PBEsol run on (010)-oriented InAlBSb3 surface (Imm2), film 6.2 angstroms in thickness finished: surface energy σ = 0.6 J/m^2
TM run on (0001)-oriented IrCo2Al4 surface (R-3m), film 6.5 angstroms in thickness (remark: doubtful: it includes the strain energy of another functional's geometry) finished: surface energy σ = 2.1 J/m^2
PBEsol run on (110)-oriented ordered Ba0.5Ca0.5Au surface (P4/mmm), film 8.0 angstroms in thickness finished: surface energy σ = 0.6 J/m^2
HSE06 run on AuAg5 (P4/mmm), (110) surface, 6.1 Å film (remark: doubtful: it includes the strain energy of another functional's geometry) finished: surface energy σ = 0.9 J/m^2
HSE06 run on (010)-oriented Zr2Ti3Ni2 surface (C2/m), film 9.7 angstroms in thickness (remark: doubtful: it includes the strain energy of another functional's geometry) finished: surface energy σ = 2.1 J/m^2
r2SCAN run on (010)-oriented PdSnS surface (Pca21), film 12.2 angstroms in thickness (remark: doubtful: this method may have relaxed the cell to another structure than the given one) finished: surface energy σ = 0.9 J/m^2
HSE12s run on (100)-oriented CsK2Au2 surface (Cmc21), film 7.7 angstroms in thickness (remark: doubtful: it includes the strain energy of another functional's geometry) finished: surface energy σ = 0.1 J/m^2
EAM (force field) run on Ti3MoAl2 (P-3m1), (10-10) surface, 11.6 Å film finished: surface energy σ = 1.3 J/m^2